Compound & Symmetry & System & Functional & Remark & Largest on-site spin moment [μB] \\
\hline
triclinic CuV$_{2}$O$_{6}$ & P$\bar{1}$, no. 2 & (1 0 0) facet, 13.8 Å slab & LDA+U & - & 0.631 \\
galena (PbS) & - & neutral S-on-Pb antisite defect, 32-site supercell & PBEsol & - & 0.393 \\
Nb2WVO8 & Cmm2 & (010) surface, 3.4 Å film & HSE03 & not the ground state & 1.938 \\
LiV2O5 & Pnma & - & PBEsol & - & 0.802 \\
monoclinic Bi$_{2}$VAsO$_{8}$ & C2, no. 5 & neutral vanadium-on-Bi antisite defect (site 2 of 2), 24-site supercell & PBE & doubtful & 1.814 \\
monoclinic CsH$_{2}$PO$_{4}$ & P2$_{1}$/m, no. 11 & neutral interstitial O, 32-site supercell & rev-vdW-DF2 & doubtful: the cell's symmetry or starting geometry may have kept it from a lower structure & 1.269 \\
tetragonal EuVSe$_{4}$ & I4$_{1}$/amd, no. 141 & - & LAK & - & 6.206 \\
MnRh2O4 & Fd-3m & - & PBE & - & 4.585 \\